Computed values

TaN (I4_1md, tetragonal), +1.6% (001) biaxial strain | WC | calculated band gap: 0.62 eV; vs lab value: unstrained TaN (ε, hexagonal, P-62m): band gap 0 eV (a metal, no gap)
ScTiCu4SiAl (P4/mmm, tetragonal) | PET-OMAD-S (machine-learned potential) | volume: 13.4 Å³/atom
MgTiRhAl (F-43m, cubic), at the lattice parameters of MgTiRhGa | TPSSh | calculated band gap: 1.17 eV
GaBP2 (P-4m2, tetragonal) | WC | shear modulus (Hill average): 80.14 GPa | Young's modulus (Hill average): 196.2 GPa | elastic constant C11: 229.8 GPa | elastic constant C12: 38.16 GPa | elastic constant C13: 75.84 GPa
Mg2HgSSe2 (P3m1) | HSE06 | calculated smallest direct gap: 1.565 eV | hole mass (harmonic mean over directions): 0.340 m_e
VRuCoSi3 (R3m), at 6 GPa | HSE06 | calculated band gap: 0.00 eV
Ag3Au3TaNbS8 (C222, orthorhombic) | HSE06 (remark: doubtful: it includes the strain energy of another functional's geometry) | energy of mixing from Ag6TaNbS8 and Au6TaNbS8 in the P-4m2 structure: 1.452 meV/atom
SrSnHgO2Cl2 (Cm) | r²SCAN | mean electron mass: 0.88 m_e
Ti2VMo2 (R-3m, rhombohedral) | r²SCAN | resistivity times mean free path, ρλ (along c): 7.566 10⁻¹⁶ Ω m²
Y2Si3Ge (C2221) | BEEF-vdW | volume: 19.9 Å³/atom
HgTe (P6_3/mmc, hexagonal), at the lattice parameters of PbTe | r²SCAN | mean distance to the nearest neighbour: 3.288 Å | mean distance from the Hg site to its 6 nearest neighbours: 3.288 Å
Cd6Te5Se (Cm, monoclinic) | bond-order (force field) | shear modulus (Hill average): 16.98 GPa | Young's modulus (Hill average): 44.49 GPa | highest zone-centre vibration of the computed cell: 203.8 cm⁻¹ | energy of mixing from CdSe and CdTe in the R3m structure: 7.931 meV/atom | Poisson's ratio (Hill average): 0.310 | longitudinal speed of sound in a polycrystal: 3.248 km/s
Rb2VBr4I2 (C2/m) | r²SCAN | volume: 35.5 Å³/atom
ZrS3 (P2_1/m, monoclinic), +1% [100] uniaxial strain | HSE06+D3 | calculated smallest direct gap: 2.017 eV | energy relative to the unstrained cell: 0.563 meV/atom | uniaxial stress, positive in tension: 0.969 GPa; vs lab value: unstrained ZrS3 (ZrSe3 type, P21/m): smallest direct gap 2.57 eV (single crystal, E perpendicular to b, optical absorption)
ordered In0.5Ga0.125Al0.375Sb (P-4m2, tetragonal) | PBEsol (remark: doubtful: the gap is so narrow that the bands may be inverted) | hole mass (harmonic mean over directions): 0.051 m_e
MnRuRhGe (F-43m, cubic) | PBEsol | elastic constant C12: 190.5 GPa | elastic constant C44: 124.6 GPa | largest spin moment on one atom: 3.365 μB | Poisson's ratio (Hill average): 0.317 | longitudinal speed of sound in a polycrystal: 5.962 km/s | transverse speed of sound in a polycrystal: 3.087 km/s
CaAl2Si2O8 (P-3, trigonal) | rigid-ion Morse (force field) | bulk modulus: 112 GPa; vs lab value: CaAl2Si2O8 (Ca-feldspar, P-1): bulk modulus 85 GPa
K3VO4 (I-42m, tetragonal) | LC-ωPBE | calculated band gap: 10.61 eV
Ca4PCl5 (C2/m, monoclinic) | PBEsol | shear modulus (Hill average): 13.89 GPa | Young's modulus (Hill average): 34.73 GPa | Poisson's ratio (Hill average): 0.250 | longitudinal speed of sound in a polycrystal: 4.269 km/s | transverse speed of sound in a polycrystal: 2.464 km/s
ordered Zn0.2Hg0.8Se (I-4m2, tetragonal) | PBEsol | calculated band gap: 0.00 eV
InGa2BSb4 (Pm, monoclinic) | r2SCAN+D4 | volume: 27.2 Å³/atom
HfNiSi (P4/nmm, tetragonal) | PBEsol | lowest optical phonon at the zone centre (negative if imaginary): 109.9 cm⁻¹
α-Ti (P6_3/mmc, hexagonal) | PBEsol | phonon-limited resistivity at 300 K: 51.2 μΩ cm; vs lab value: resistivity 42 μΩ cm (α, hcp, 293 K)
La2Si3 (Imm2, orthorhombic) | r²SCAN | volume: 25.2 Å³/atom